Computed values

Q: What does RPBE//rev-vdW-DF2 give for HCHO* → HCO* + H* on Ir(111) with 2.5 Me-amd per nm² (1.61 nm² cell, Me-amd: N,N'-dimethylacetamidinate) (remark: not checked against measurements)?
A: The energy change of the surface reaction, each species adsorbed on its own is -0.56 eV.

Task: estimate the r2SCAN+rVV10 result for the reaction O-H* + SiBr4 → O-SiBr3* + HBr (first ligand exchange) on (1̄11) surface of monoclinic HfO₂, hydroxylated with 2.3 terminal and 2.3 bridging OH per nm² (1.31 nm² surface cell) (remark: not checked against measurements; other bonds change too).
Answer: ΔE_rxn (separated reactants → separated products) -0.96 eV and desorption energy of the gas-phase product -0.02 eV

Task: estimate the r2SCAN result for an O atom (bonded to 1 In, 1 Ga and 1 Zn; 3.58 Å from the defect) at an O vacancy (charge +2; the missing O was bonded to 1 In, 1 Ga and 2 Zn; nearest metals Zn at 1.9 Å, Ga at 2.0 Å, Zn at 2.4 Å, In at 2.5 Å and Ga at 3.2 Å) in amorphous InGaZnO4 (remark: not checked against measurements; a learned potential made the glass; without the cell's charged background, about 0.2 eV higher per unit of positive charge; with the core hole its sign may differ).
Answer: initial-state O 1s core-level binding energy shift relative to the O average in the defect-free film -0.15 eV and O 1s binding energy shift in the initial-state approximation, relative to the same atom without the defect 0.00 eV

Q: What does r2SCAN give for the C_As-C_As complex in c-BAs (charge 0, Cs symmetry, local vibrational mode: the 5th highest of 12 found about its light atoms, mainly a stretch of B-C, in a phonon gap) (remark: its lab check passed, but had no case like this; the structure may be metastable in r2SCAN; a nearby empty level may soften the modes too much; further local modes may be missing)?
A: The harmonic vibrational frequency is 520 cm^-1, the harmonic wavenumber for ¹²C → ¹³C isotopic substitution at both C sites of the defect is 517 cm^-1 and the harmonic local vibrational mode (LVM) frequency with B-10 instead of B-11 at a site 1.81 Å away from the defect's C atom is 538 cm^-1.